Calculated properties

- HfHgB (space group P-3m1), (0001) surface: DFT (r2SCAN) electron work function 4.68 eV
- Pt3CuAl (space group Cmcm): DFT (r2SCAN) magnetization M 0.00 μ_B/atom
- V4Ru2Pt3 (space group I4/mmm): DFT (r2SCAN) formation energy -0.41 eV/atom
- ordered In1.5Al0.5S3 (space group R3): an optimally tuned hybrid with spin-orbit coupling computed E_g 2.02 eV
- NbPd3Te (space group Pmmn), (0 0 1) surface: DFT (r2SCAN) (remark: on (001), nearest to Te) energy barrier for H2S dissociation from the molecularly adsorbed state (r²SCAN) 2.16 eV, H2S dissociation barrier starting from the gas-phase molecule at the r2SCAN level 2.07 eV, r2SCAN TS energy for H2S dissociation relative to the gas-phase molecule and clean surface 2.07 eV
- V2GaAl20 (space group Fd-3m), compare: mixture: DFT (LDA) LDA equilibrium volume 15.80 Å3/atom, LDA formation energy -0.092 eV/atom
- Rb2Ca8Si3As2 (space group R-3m): DFT (r2SCAN) formation energy -0.71 eV/atom
- ordered Hg0.5Cd0.5P2 (space group Pc): hybrid DFT (HSE06) computed E_g 1.01 eV
- Li7BiS2 (space group P4_12_12): r²SCAN+rVV10 ρ 3.13 g/cm^3, formation energy with respect to competing phases 37 meV/atom, E_coh per atom 3.12 eV/atom
- GdAg15Hg8CdGe7Te16Se16 (space group P1): r²SCAN+rVV10 shear modulus 11 GPa, Young's modulus 31 GPa
- Lu4Hf2C5 (space group C2/m): DFT (r2SCAN) formation energy -0.67 eV/atom
- TiPd2 (space group I4/mmm), (112) surface: DFT (r2SCAN) electron work function 4.09 eV
- LaTh2ON3 (space group Pnma): r²SCAN+rVV10 ρ 9.34 g/cm^3, formation energy with respect to competing phases 69 meV/atom, E_coh per atom 7.13 eV/atom
- Mn4FeCo3 (space group Immm), (0 1 4) surface: DFT (r2SCAN) electron work function 3.75 eV
- Sc3MgB4F (space group P3m1): DFT (r2SCAN) (remark: the magnetic order is undecided) magnetization M 0.02 μ_B/atom
- VW8 (space group I4/mmm): DFT (r2SCAN) magnetization M 0.00 μ_B/atom
- CrB-type YCo (space group Cmcm): DFT (r2SCAN) bulk modulus K 70 GPa
- LaMgBePN4 (space group P1), gap: HSE06, wavelength: 589, thickness: 500: an independent-particle absorption spectrum (r²SCAN, shifted to HSE06's gap) computed absorption onset offset E_onset − E_g 0.24 eV, n(589 nm) 2.31, birefringence at a wavelength of 589 nm 0.079
- CsKO (space group P2_13): r²SCAN+rVV10 bulk modulus K 23 GPa
- Cu3Ga7Al4(NH3)4Se18 (space group C2): hybrid DFT (HSE06) computed direct gap E_g^dir 1.47 eV
- GeSiB6 (space group Imma), (100) surface: DFT (r2SCAN) surface formation energy 2.26 J/m^2
- Mg4TiO5 (space group I4/mmm): DFT (r2SCAN) maximum on-site magnetic moment 1.06 μ_B, saturation magnetization 0.00 T, absolute spin polarisation at the Fermi level 0.00 %, energy of the lowest non-ferromagnetic order relative to the ferromagnetic state -124 meV per magnetic atom
- ordered In0.0625Ga0.9375As (space group P3m1), (10-13) surface: DFT (r2SCAN) surface formation energy 0.77 J/m^2
- Cu7Ta2Nb3VO18 (space group C2/m), (010) surface: DFT (r2SCAN) surface formation energy 0.76 J/m^2